DFT results

## As₂BaIr₂ (space group I4/mmm), (100) surface, 6.1 Å thin film
r2SCAN+rVV10+SOC results
density of states within about 0.2 eV of the Fermi energy: 0.529 states/eV per atom

## lead monoxide (space group Pnma), 2D sheet, 4-layer slab
HSE06 results
theoretical band-gap energy: 2.69 eV
experiment: bulk PbO (α-PbO litharge, tetragonal, P4/nmm): band gap = 1.92 eV

## FeRbSe₂ (space group C2/c), neutral missing Se atom (VSe), supercell size: 32 atoms, reference: pure elements
r2SCAN results
formation energy E_f: 2.01 eV

## F₆HgNaRb₂ (space group Fm-3m), O-for-F substitution (OF), 1/24 substitution
HSE06 results
remark: doubtful: the cells may differ in a second way, such as a distortion that only some of them made, so their differences needn't come from the stated change
density of states within about 0.4 eV of the Fermi energy: 0.265 states/eV per atom

## IrCoSi (space group P4/nmm)
HSE06 results
remark: doubtful: a missing or small moment may come from starting with too little spin, or none
density of states within about 0.4 eV of the Fermi energy: 0.512 states/eV per atom

## Hg₂PdZr (space group P4/mmm)
HSE06 results
theoretical band-gap energy: 0.00 eV

## Mo₃S₂Se₆Ti (space group P3m1), neutral missing S atom (VS) (site 1 of 2), supercell size: 48 atoms
r2SCAN+rVV10 results
avg. 1NN radial relaxation around the defect (+ outward, − inward): -0.014 angstrom
maximum host-atom displacement Δr_max: 0.088 angstrom

## Hf2Ti4In3 (space group C2/m), (100) surface, 6.9 Å film
HSE06 results
theoretical band-gap energy: 0.00 eV

## AlNbRh₂ (space group P4/mmm), neutral Rh antisite on the Al site (RhAl), supercell size: 32 atoms
TASK results
density of states within about 0.4 eV of the Fermi energy: 0.609 states/eV per atom

## InNbZr₂, (110)-oriented film, thickness of about 12 Å, with substitution of the outermost In by Pb
rev-vdW-DF2 results
theoretical band-gap energy: 0.00 eV

## Ac₂MgO₄ (space group I4/mmm), (100) surface, 9.8 Å thin film
r2SCAN+D4 results
surface formation energy: 1.37 J/m^2

## MgZn4O5 (space group Immm), (010) surface, 8.5 Å film
LDA results
VBM depth below vacuum: 5.23 eV

## Al₅As₅GaP (space group R3), neutral missing As atom (VAs) (site 1 of 3), supercell size: 24 atoms
HSE06 results
remark: doubtful
theoretical largest Eg near the Fermi energy: 0.800 eV
total spin moment per cell: 1 μ_B

## Ge₂Ir₂La (space group P4/nmm), (100) surface, 8.5 Å thin film
PBEsol results
surface formation energy: 1.46 J/m^2

## B₄Nb₃Ti (space group Pmm2), S-for-B substitution (SB) (site 4 of 4), 1/16 substitution
r2SCAN results
lattice parameter a: 3.164 angstrom
cell parameter along the b axis: 3.292 angstrom
cell length c: 8.712 angstrom
mean dopant-site bond length (CN = 2): 2.117 angstrom
lattice volume change on a per-atom basis: 1.268 %

## Hf₂Pd₉V (space group P4/mmm), neutral Pd antisite on the Hf site (Pd_Hf), supercell size: 24 atoms
PBEsol results
avg. 1NN radial relaxation around the defect (+ outward, − inward): 0.013 angstrom
maximum host-atom displacement Δr_max: 0.127 angstrom

## CoGe₂Ir (space group P4/mmm), (110) surface, 6.2 Å thin film
PBEsol results
average nearest-neighbour interatomic distance: 2.489 angstrom
slab thickness between the outermost nuclei: 4.425 angstrom
minimum atomic pair distance r_min: 2.359 angstrom

## Al₂Ga₃NP₄ (space group Cm), (010) surface, 3.7 Å thin film
LDA results
VBM depth below vacuum: 6.07 eV

## MgO₄Zn₃ (space group C2/m), (100) surface, 11.0 Å thin film
PBEsol results
surface formation energy: 0.70 J/m^2

## Zn2Ge2SbAs3 (space group C2)
MACE-MPA-0 (machine-learned potential) results
bulk modulus B: 59 GPa

## Ba₃La₄O₉ (space group R3), P-for-O substitution (PO) (site 3 of 3), 1/18 substitution
HSE06 results
theoretical largest Eg near the Fermi energy: 1.689 eV
theoretical energy gap between occupied and unoccupied states: 1.173 eV
total spin moment per cell: 1 μ_B
highest spin moment of any atom: 0.629 μ_B

## CaLaPt₄ (space group F-43m), neutral missing Pt atom (VPt), supercell size: 24 atoms, reference: pure elements
r2SCAN results
formation energy E_f: 2.53 eV

## Ca₄CuIr (space group C2/c), neutral Ca antisite on the Cu site (CaCu), supercell size: 24 atoms, reference: pure elements
PET-OMat-S (machine-learned potential) results
formation energy E_f: 1.67 eV

## Cu2SiSe4 (space group I-42m), (101) surface, 18.9 Å film
HSE06 results
density of states within about 0.2 eV of the Fermi energy: 0.573 states/eV per atom

## Cl₆HgRbTl (space group P312), (11-20) surface, 10.2 Å thin film
HSE06 results
theoretical band-gap energy: 3.42 eV

## ClCsHORb (space group Cm), (010) surface, 10.8 Å thin film
HSEsol results
theoretical minimum direct band gap: 3.250 eV

## AuHgS (space group C2/m), (001) surface, 12.9 Å thin film
HSE06 results
remark: doubtful
work function: 4.86 eV

## wolframite-type iron(II) molybdate
PBEsol results
V/N: 10.5 Å³/atom

## NOSbTh₂, (100)-oriented film, thickness of about 10 Å, with substitution of the outermost Th by Hf
HISS results
work function: 3.69 eV

## CFe₆Si₂ (space group P-62m), As-for-Si substitution (AsSi), 1/6 substitution
r2SCAN results
density of states within about 0.4 eV of the Fermi energy: 0.492 states/eV per atom
spin polarisation in the vicinity of the Fermi level: -55.32 %
total spin moment per cell: 37.95 μ_B
highest spin moment of any atom: 2.431 μ_B

## β-ditantalum nitride, (10-11) surface, 10.0 Å thin film
PBEsol results
theoretical band-gap energy: 0.00 eV
experiment: bulk Ta2N (phase not stated): band gap = 0 eV (metallic, no gap)

## Cs₂Te₃ (space group Immm), (100) surface, 6.6 Å thin film
TASK results
theoretical band-gap energy: 0.00 eV